With HSE06+SOC, we obtain for an AlxGa1−xN (x = 0.1875)/AlxGa1−xN (x = 0.75) heterostructure, (0001) orientation, at the in-plane lattice constant of In0.0625Ga0.9375N an electron barrier from the first layer into the second of 0.686 eV, a computed first layer's gap of 3.46 eV and a computed second layer's gap of 4.41 eV. Calculations on AlPO4(10-10) [P3121] covered by MoO2(100) [P42/mnm] with r2SCAN+rVV10 with HSE06 band edges (remark: this method failed a lab check: a barrier's change between two metals on one substrate) yield an electron barrier of 1.17 eV and a hole barrier of 6.67 eV. With HSE06+SOC, we obtain for a ZnO/CdxZn1−xO (x = 0.125) heterostructure, (10−10) orientation, at the in-plane lattice constant of ZnO (remark: this method failed a lab check: barrier for holes) a hole barrier from the first layer into the second of -0.0482 eV. With r2SCAN+rVV10 with HSE06 band edges, we obtain for Al2O3(11-23) [R-3c] covered by PtCoO2(0001) [R-3m], coincidence cell 2 (remark: this method failed a lab check: a barrier's change between two metals on one substrate) an electron barrier of 4.17 eV and a hole barrier of 4.03 eV. Calculations on the Pt(100) [Fm-3m]/SiB3(100) [Imma] interface with r2SCAN+rVV10 yield a shortest distance across of 2.11 Å and an interface dipole of 0.515 eV. Calculations on the PtSe2(0001) [P-3m1]/KLaTe2(11-20) [R-3m] interface with r2SCAN+rVV10 yield a shortest distance across of 3.15 Å and an interface dipole of 0.776 eV. Calculations on Fm-3m PbSe(110) on Pbcn MgTe2O5(001) with r2SCAN+rVV10 yield a work of separation of 0.331 J/m², a shortest distance across of 2.79 Å and an interface dipole of 0.365 eV. With derived from HSE06 and from an estimate of the branch point (r2SCAN+rVV10), we obtain for BaCdPF [#129] a shifted height of the branch point above the valence-band top of 0.28 eV. With r2SCAN+rVV10, we obtain for P63/mmc NbSe2(0001) on P-3m1 TiSe2(0001) a work of separation of 0.375 J/m², a shortest distance across of 3.55 Å and a contact potential of 0.342 eV. With r2SCAN meta-GGA, we obtain for Tl3Sr2YO8 [#26] a bulk modulus of 120 GPa. With r2SCAN meta-GGA, we obtain for the AuCa–amorphous HfSiO4 interface (remark: a learned potential made the glass) a work function of the parted electrode of 2.71 eV and a unrelaxed work of separation of 1.91 J/m². With r2SCAN+rVV10 with HSE06 band edges, we obtain for MgSb2O6(001) [P42/mnm] covered by PtCoO2(01-12) [R-3m], coincidence cell 2 (remark: this method failed a lab check: a barrier's change between two metals on one substrate) an electron barrier of 1.06 eV and a hole barrier of 2.21 eV. Calculations on Sr4PbTi3O12 [#8] with r2SCAN meta-GGA yield a volume of 12.6 Å³/atom. With r2SCAN+rVV10 with HSE06 band edges, we obtain for Immm CsS(011) on P63/mmc YCuO2(10-10) a valence offset (film less substrate) of 1.84 eV and a conduction offset (film less substrate) of 0.615 eV. Calculations on the Mo(110)–HfO2(001) (tetragonal zirconia structure) interface with r2SCAN+rVV10 yield a spacing of 1.68 Å. Calculations on CeO2(110) [Fm-3m] on CuGaS2(110) [I-42d] with r2SCAN+rVV10 with HSE06 band edges yield a valence offset (film less substrate) of -2.20 eV and a conduction offset (film less substrate) of -0.911 eV. With GW (G0W0 from r2SCAN), we obtain for NaSi5N7 [#186] a computed band gap of 2.58 eV. With r2SCAN+rVV10 with HSE06 band edges, we obtain for LiF(100) [Fm-3m] on RbO(001) [Immm], coincidence cell 4 a valence offset (film less substrate) of -7.67 eV and a conduction offset (film less substrate) of 0.679 eV. With r2SCAN meta-GGA, we obtain for the (100) surface of Li3Zn2Be8B3O16 [Pc] a surface energy of 1.07 J/m2. Calculations on the FeCo(110) [Pm-3m]/KTaO3(110) [Pm-3m] interface with r2SCAN+rVV10 (remark: this method failed a lab check: work of separation) yield a work of separation of 1.42 J/m². With HSE06 hybrid DFT, we obtain for ordered InBr0.5Cl0.5 [#38] a computed band gap of 1.28 eV. With r2SCAN+rVV10, we obtain for Y3N2 [#166] (remark: the magnetic order is undecided) a largest atomic moment of 0.10 μB, a magnetisation of 0.02 T, a size of the spin polarisation at Fermi level of 8 % and a lead of parallel spins over the best other order of 2 meV per magnetic atom. Calculations on the PdCoO2(0001) [R-3m]/V(111) [Im-3m] interface, coincidence cell 2 with r2SCAN+rVV10 yield a work of separation of 5.58 J/m², a shortest distance across of 2.25 Å and a contact potential of 0.622 eV. Calculations on P-3m1 MgI2(0001) on R-3m GaGeTe(0001), fit 2 with r2SCAN+rVV10 yield a work of separation of 0.183 J/m², a shortest distance across of 3.95 Å and an interface dipole of -0.0855 eV.